First-principles data

## Mg2Sc2Au2AgZn [#115], neutral Mg-on-Au antisite defect (site 1 of 2), supercell of 32 atoms
SOGGA11 results
electronic DOS in a window of about ±0.4 eV centered on the Fermi energy: 0.512 states/eV per atom

## CrNbCN [#123], neutral O interstitial, supercell of 32 atoms
HSE06 results
electronic DOS in a window of about ±0.4 eV centered on the Fermi energy: 0.200 states/eV per atom
spin polarization near the Fermi level: -0.12 %
net magnetic moment of the simulation cell (spin only): 0.305 μ_B
largest single-site spin moment (m_max): 2.673 μ_B